SnHfS3Se (space group P3m1, trigonal), neutral sulfur-on-tin antisite defect (S_Sn), 24-atom cell by r²SCAN+D3(BJ) => average outward displacement of the defect's nearest neighbors -0.013 Å, greatest distance moved by any host atom 0.397 Å
2H-tantalum disulphide, 2D sheet, 1 layer by optB88-vdW => electronic density of states near the Fermi level (within about 0.2 eV) 0.778 states/eV per atom
Sn2CuNi3 (space group P-6m2, hexagonal), (11-20) facet, 8.6 Å film by DFT-PBE => surface formation energy 0.8 J m⁻²
Zn2CdS2Se (space group Imm2, orthorhombic), (100) facet, 3.9 Å film by PET-OMAD-S (machine-learned potential) => surface formation energy 0.3 J m⁻²
GaAlN2 (space group P3m1), Ge substituting for Ga (site 2 of 3), 16.7% Ge by DFT-PBEsol => a 3.159 Å, c-axis length 15.38 Å, ⟨d_NN⟩ (dopant site, 4-fold coordination) 1.971 Å, change in average atomic volume 1.442 %
rutile germanium oxide, (100) facet, 6.6 Å film by PBEsol+D3(BJ) => electron affinity (EA) 5.9 eV
ordered In0.25Ga0.75N (space group P3m1, trigonal), phosphorus on the nitrogen site (P_N) (site 1 of 4), 1 in 16 by PW91 => calculated E_LUMO − E_HOMO 0.000 eV
ordered Zn0.25Cd0.75S (space group P-43m, cubic) by PET-OMat-S (machine-learned potential) => Debye temperature derived from elastic moduli 250.8 K
Ti6CN5 (space group P-1, triclinic), oxygen on the nitrogen site (O_N) (site 1 of 3), 1 in 10 by DFT-r2SCAN => a 3.008 Å, unit-cell parameter b 5.207 Å, c-axis length 7.956 Å, ⟨d_NN⟩ (dopant site, 6-fold coordination) 2.195 Å, change in average atomic volume 0.285 %
AgMo (space group P21/m, monoclinic), (010) facet, 10.2 Å film by EAM (force field) (remark: doubtful) => surface formation energy 1.5 J m⁻²
Zn3SeTe2 (space group P3m1, trigonal), neutral interstitial oxygen (O_i), 36-atom cell by HSE06@PBE => calculated largest E_g near the Fermi energy 1.566 eV, calculated E_LUMO − E_HOMO 1.566 eV
NiPtSi2 (space group Pm, monoclinic), neutral platinum vacancy (V_Pt) (site 3 of 3), 24-atom cell, from the pure elements by DFT-r2SCAN => energy of formation 2.1 eV
ordered Zn0.125Hg0.375Cd0.5Te (space group C2, monoclinic) by Stillinger-Weber (force field) => average volume per atom 33 Å^3/atom
Zr4Si5Ge3 (space group Cm) by PW91 => heat of formation -0.6 eV/atom
Hf4C3N (space group Cmmm, orthorhombic), boron on the nitrogen site (B_N), 1 in 4 by DFT-PBEsol => substitution energy 3.3 eV
MoTiN2 (space group P-3m1, trigonal), (10-10) facet, 9.8 Å film by DFT-PBEsol => nearest-neighbor distance averaged over all atoms 2.075 Å, film thickness measured between the outermost atomic centers 8.592 Å, min. internuclear distance 1.967 Å
ordered Ga0.5Al0.5Sb0.5As0.5 (space group I212121, orthorhombic) by DFT-PBEsol (remark: doubtful) => ε_s 16
cinnabar (HgS) (space group P3221), Sb substituting for S, 1 in 12 by DFT-PBEsol (remark: doubtful) => substitution energy 1.2 eV
Cd5PbSe5Te (space group Cm, monoclinic) by SCAN => calculated band-gap energy 1.4 eV
ordered Mg0.5Zn0.5O (space group Cm, monoclinic), neutral oxygen vacancy (V_O) (next to 1 Mg and 3 Zn), under -2% of biaxial strain in the (10-10) plane, 32-atom cell, from the pure elements by SevenNet-0 (machine-learned potential) => energy of formation 4.8 eV
SnCoNa2O4 (space group C2/m, monoclinic) by CHGNet 0.3.0 (machine-learned potential) => average volume per atom 12 Å^3/atom
TaNb2TiC4 (space group P2/m, monoclinic), tungsten on the tantalum site (W_Ta), 1 in 4 by r²SCAN+D3(BJ)+SOC (remark: doubtful: it includes the strain energy of another functional's geometry) => substitution energy 1.8 eV
chalcopyrite MgSiAs2 (space group I-42d), neutral Li interstitial, 32-atom cell, from the pure elements by DFT-r2SCAN (remark: doubtful: it includes the strain energy of another functional's geometry) => energy of formation 0.4 eV
CoNiSi4 (space group C2/m) by DFT-PBEsol => heat of formation -0.5 eV/atom
ZnAl2 (space group P-3m1), under -3% of biaxial strain in the (0001) plane ({111} on the underlying cubic axes) by DFT-PBEsol => electronic density of states near the Fermi level (within about 0.4 eV) 0.352 states/eV per atom
Sn2CdTe3 (space group P-3m1, trigonal), neutral interstitial cadmium (Cd_i), 24-atom cell, from the pure elements by DFT-PBE (remark: doubtful) => energy of formation 1.1 eV
CuLaSrBO5 (space group P4bm, tetragonal) by SevenNet-l3i5 (machine-learned potential) => average volume per atom 13 Å^3/atom
InNaS2 (space group R-3m, rhombohedral), selenium on the sulfur site (Se_S), 1 in 14 by DFT-PBE (remark: doubtful: it includes the strain energy of another functional's geometry) => substitution energy 0.2 eV
C49 titanium disilicide (space group Cmcm, orthorhombic), (001) facet, 7.2 Å film by DFT-PBEsol => electronic density of states near the Fermi level (within about 0.2 eV) 0.457 states/eV per atom
PtSn2S3Se3 (space group Cm, monoclinic), 2D sheet, 2 layers by optB86b-vdW (remark: doubtful) => ionization potential (IP) 5.9 eV
Bi2MnSe4 (space group P-1, triclinic), antimony on the bismuth site (Sb_Bi) (7-fold site), 1 in 8 by DFT-r2SCAN (remark: not the ground state) => M_tot per cell 20 μB, largest atomic spin magnetic moment 4.419 μB
In2B (space group Pnnm, orthorhombic), (001) facet, 7.6 Å film by DFT-PBE => calculated band-gap energy 0.0 eV